DFT results

MgZrRhAl (space group F-43m, No. 216) by r2SCAN -> centre wavenumber of the strongest Raman band 247 1/cm, percentage contribution of the strongest mode to the total integrated Raman intensity 75, absolute Raman efficiency of the dominant peak 12000 ×10⁻⁹ per cm per sr, total Raman scattering efficiency S 16000 ×10⁻⁹ per cm per sr, mean optical dielectric constant 20.42
BaAg2SiSe4 (space group I222, No. 23) by r2SCAN+rVV10 and r2SCAN -> centre wavenumber of the strongest Raman band 223 1/cm, percentage contribution of the strongest mode to the total integrated Raman intensity 35, absolute Raman efficiency of the dominant peak 1500 ×10⁻⁹ per cm per sr, total Raman scattering efficiency S 4300 ×10⁻⁹ per cm per sr, mean optical dielectric constant 6.61
Ba2SrO3 (space group Immm, No. 71) by r2SCAN -> centre wavenumber of the strongest Raman band 316 1/cm, percentage contribution of the strongest mode to the total integrated Raman intensity 71, absolute Raman efficiency of the dominant peak 27 ×10⁻⁹ per cm per sr, total Raman scattering efficiency S 39 ×10⁻⁹ per cm per sr, mean optical dielectric constant 3.79
AlB2-type TaB2 by r2SCAN -> centre wavenumber of the strongest Raman band 808 1/cm
Bi3InSe6 (space group R3m, No. 160) by r2SCAN+rVV10 and r2SCAN -> centre wavenumber of the strongest Raman band 78 1/cm, percentage contribution of the strongest mode to the total integrated Raman intensity 25, absolute Raman efficiency of the dominant peak 25000 ×10⁻⁹ per cm per sr, total Raman scattering efficiency S 100000 ×10⁻⁹ per cm per sr, mean optical dielectric constant 13.88
CaSn(SO4)3 (space group R3c, No. 161) by r2SCAN -> centre wavenumber of the strongest Raman band 651 1/cm, percentage contribution of the strongest mode to the total integrated Raman intensity 23, absolute Raman efficiency of the dominant peak 54 ×10⁻⁹ per cm per sr, total Raman scattering efficiency S 230 ×10⁻⁹ per cm per sr, mean optical dielectric constant 2.39
KLiN2H4S2O6 (space group P21, No. 4) by r2SCAN -> centre wavenumber of the strongest Raman band 3305 1/cm, percentage contribution of the strongest mode to the total integrated Raman intensity 15, absolute Raman efficiency of the dominant peak 37 ×10⁻⁹ per cm per sr, total Raman scattering efficiency S 240 ×10⁻⁹ per cm per sr, mean optical dielectric constant 2.25
Mg2InPN4 (space group Pmn21, No. 31) by r2SCAN -> centre wavenumber of the strongest Raman band 567 1/cm, percentage contribution of the strongest mode to the total integrated Raman intensity 28, absolute Raman efficiency of the dominant peak 230 ×10⁻⁹ per cm per sr, total Raman scattering efficiency S 820 ×10⁻⁹ per cm per sr, mean optical dielectric constant 4.69
Sc2P3N7 (space group P-421m, No. 113) by r2SCAN -> centre wavenumber of the strongest Raman band 189 1/cm, percentage contribution of the strongest mode to the total integrated Raman intensity 25, absolute Raman efficiency of the dominant peak 150 ×10⁻⁹ per cm per sr, total Raman scattering efficiency S 600 ×10⁻⁹ per cm per sr, mean optical dielectric constant 5.48
Bi2Te3 (space group P-3m1) by r2SCAN+rVV10 and r2SCAN -> centre wavenumber of the strongest Raman band 106 1/cm, percentage contribution of the strongest mode to the total integrated Raman intensity 39, absolute Raman efficiency of the dominant peak 91000 ×10⁻⁹ per cm per sr, total Raman scattering efficiency S 240000 ×10⁻⁹ per cm per sr, mean optical dielectric constant 19.85; vs lab value: Bi2Te3 (R-3m): electronic permittivity = 85 (in the basal plane)
Sr2LaF7 (space group P3m1, No. 156) by r2SCAN -> centre wavenumber of the strongest Raman band 398 1/cm, percentage contribution of the strongest mode to the total integrated Raman intensity 16, absolute Raman efficiency of the dominant peak 6.3 ×10⁻⁹ per cm per sr, total Raman scattering efficiency S 40 ×10⁻⁹ per cm per sr, mean optical dielectric constant 2.42
Hf2N2S (space group Immm) by r2SCAN -> centre wavenumber of the strongest Raman band 466 1/cm, percentage contribution of the strongest mode to the total integrated Raman intensity 54, absolute Raman efficiency of the dominant peak 1000 ×10⁻⁹ per cm per sr, total Raman scattering efficiency S 1900 ×10⁻⁹ per cm per sr, mean optical dielectric constant 7.09
Cu2InGaO4 (space group P-3m1, No. 164) by r2SCAN -> centre wavenumber of the strongest Raman band 693 1/cm, percentage contribution of the strongest mode to the total integrated Raman intensity 40, absolute Raman efficiency of the dominant peak 33 ×10⁻⁹ per cm per sr, total Raman scattering efficiency S 84 ×10⁻⁹ per cm per sr, mean optical dielectric constant 5.23
BiScSe3 (space group R3m, No. 160) by r2SCAN+rVV10 and r2SCAN -> centre wavenumber of the strongest Raman band 88 1/cm, percentage contribution of the strongest mode to the total integrated Raman intensity 43, absolute Raman efficiency of the dominant peak 13000 ×10⁻⁹ per cm per sr, total Raman scattering efficiency S 29000 ×10⁻⁹ per cm per sr, mean optical dielectric constant 10.49
NaScAs2O7 (space group C2, No. 5) by r2SCAN -> centre wavenumber of the strongest Raman band 918 1/cm, percentage contribution of the strongest mode to the total integrated Raman intensity 21, absolute Raman efficiency of the dominant peak 86 ×10⁻⁹ per cm per sr, total Raman scattering efficiency S 410 ×10⁻⁹ per cm per sr, mean optical dielectric constant 3.13
Cu2MgTiSe4 (space group I-42m, No. 121) by r2SCAN -> centre wavenumber of the strongest Raman band 215 1/cm, percentage contribution of the strongest mode to the total integrated Raman intensity 56, absolute Raman efficiency of the dominant peak 10000 ×10⁻⁹ per cm per sr, total Raman scattering efficiency S 19000 ×10⁻⁹ per cm per sr, mean optical dielectric constant 9.64
Bi3AsS6 (space group Cmc21, No. 36) by r2SCAN+rVV10 and r2SCAN -> centre wavenumber of the strongest Raman band 81 1/cm, percentage contribution of the strongest mode to the total integrated Raman intensity 14, absolute Raman efficiency of the dominant peak 13000 ×10⁻⁹ per cm per sr, total Raman scattering efficiency S 95000 ×10⁻⁹ per cm per sr, mean optical dielectric constant 11.45
Cd2SeS (space group I-42d, No. 122) by r2SCAN+rVV10 and r2SCAN -> centre wavenumber of the strongest Raman band 173 1/cm, percentage contribution of the strongest mode to the total integrated Raman intensity 21, absolute Raman efficiency of the dominant peak 59 ×10⁻⁹ per cm per sr, total Raman scattering efficiency S 280 ×10⁻⁹ per cm per sr, mean optical dielectric constant 6.00
CuGa3P2Se2 (space group P-4m2, No. 115) by r2SCAN -> centre wavenumber of the strongest Raman band 252 1/cm, percentage contribution of the strongest mode to the total integrated Raman intensity 37, absolute Raman efficiency of the dominant peak 4000 ×10⁻⁹ per cm per sr, total Raman scattering efficiency S 11000 ×10⁻⁹ per cm per sr, mean optical dielectric constant 9.42
InSb4F13 (space group I-4, No. 82) by r2SCAN -> centre wavenumber of the strongest Raman band 532 1/cm, percentage contribution of the strongest mode to the total integrated Raman intensity 25, absolute Raman efficiency of the dominant peak 120 ×10⁻⁹ per cm per sr, total Raman scattering efficiency S 490 ×10⁻⁹ per cm per sr, mean optical dielectric constant 2.86
CaAl12Si4O27 (space group P-3, No. 147) by r2SCAN -> centre wavenumber of the strongest Raman band 910 1/cm, percentage contribution of the strongest mode to the total integrated Raman intensity 12, absolute Raman efficiency of the dominant peak 3.7 ×10⁻⁹ per cm per sr, total Raman scattering efficiency S 30 ×10⁻⁹ per cm per sr, mean optical dielectric constant 3.06
CaBiO3 (space group R3, No. 146) by r2SCAN -> centre wavenumber of the strongest Raman band 591 1/cm, percentage contribution of the strongest mode to the total integrated Raman intensity 36, absolute Raman efficiency of the dominant peak 1000 ×10⁻⁹ per cm per sr, total Raman scattering efficiency S 2800 ×10⁻⁹ per cm per sr, mean optical dielectric constant 4.71
Y2WO6 (space group P212121, No. 19) by r2SCAN -> centre wavenumber of the strongest Raman band 835 1/cm, percentage contribution of the strongest mode to the total integrated Raman intensity 14, absolute Raman efficiency of the dominant peak 140 ×10⁻⁹ per cm per sr, total Raman scattering efficiency S 980 ×10⁻⁹ per cm per sr, mean optical dielectric constant 4.28
MgZnS2 (space group Cm, No. 8) by r2SCAN -> centre wavenumber of the strongest Raman band 97 1/cm, percentage contribution of the strongest mode to the total integrated Raman intensity 23, absolute Raman efficiency of the dominant peak 16 ×10⁻⁹ per cm per sr, total Raman scattering efficiency S 68 ×10⁻⁹ per cm per sr, mean optical dielectric constant 4.52
Na(N2H4)2(BH4) (space group Cc, No. 9) by r2SCAN -> centre wavenumber of the strongest Raman band 2339 1/cm, percentage contribution of the strongest mode to the total integrated Raman intensity 12, absolute Raman efficiency of the dominant peak 68 ×10⁻⁹ per cm per sr, total Raman scattering efficiency S 550 ×10⁻⁹ per cm per sr, mean optical dielectric constant 2.34
4H-SnSe2 by r2SCAN+rVV10 and r2SCAN -> centre wavenumber of the strongest Raman band 188 1/cm, percentage contribution of the strongest mode to the total integrated Raman intensity 98, absolute Raman efficiency of the dominant peak 25000 ×10⁻⁹ per cm per sr, total Raman scattering efficiency S 25000 ×10⁻⁹ per cm per sr, mean optical dielectric constant 9.15; vs lab value: SnSe2 (P-3m1): electronic permittivity = 9.4 (along c, infrared reflectivity)
BaSc2O(BO3)2 (space group R32, No. 155) by r2SCAN -> centre wavenumber of the strongest Raman band 295 1/cm, percentage contribution of the strongest mode to the total integrated Raman intensity 16, absolute Raman efficiency of the dominant peak 25 ×10⁻⁹ per cm per sr, total Raman scattering efficiency S 160 ×10⁻⁹ per cm per sr, mean optical dielectric constant 2.64
Ba2Y(CO3)2F3 (space group Pbcn) by r2SCAN -> centre wavenumber of the strongest Raman band 1092 1/cm, percentage contribution of the strongest mode to the total integrated Raman intensity 15, absolute Raman efficiency of the dominant peak 23 ×10⁻⁹ per cm per sr, total Raman scattering efficiency S 150 ×10⁻⁹ per cm per sr, mean optical dielectric constant 2.73
BaIn2Te4 (space group Cccm) by r2SCAN+rVV10 and r2SCAN -> centre wavenumber of the strongest Raman band 131 1/cm, percentage contribution of the strongest mode to the total integrated Raman intensity 53, absolute Raman efficiency of the dominant peak 13000 ×10⁻⁹ per cm per sr, total Raman scattering efficiency S 26000 ×10⁻⁹ per cm per sr, mean optical dielectric constant 7.47
Sn3GeO5 (space group P21, No. 4) by r2SCAN -> centre wavenumber of the strongest Raman band 188 1/cm, percentage contribution of the strongest mode to the total integrated Raman intensity 20, absolute Raman efficiency of the dominant peak 860 ×10⁻⁹ per cm per sr, total Raman scattering efficiency S 4400 ×10⁻⁹ per cm per sr, mean optical dielectric constant 5.50
scheelite-type SrWO4 by r2SCAN -> centre wavenumber of the strongest Raman band 931 1/cm, percentage contribution of the strongest mode to the total integrated Raman intensity 37, absolute Raman efficiency of the dominant peak 240 ×10⁻⁹ per cm per sr, total Raman scattering efficiency S 650 ×10⁻⁹ per cm per sr, mean optical dielectric constant 3.34
HfTiO4 (space group P-1, No. 2) by r2SCAN -> centre wavenumber of the strongest Raman band 799 1/cm, percentage contribution of the strongest mode to the total integrated Raman intensity 12, absolute Raman efficiency of the dominant peak 240 ×10⁻⁹ per cm per sr, total Raman scattering efficiency S 2000 ×10⁻⁹ per cm per sr, mean optical dielectric constant 5.32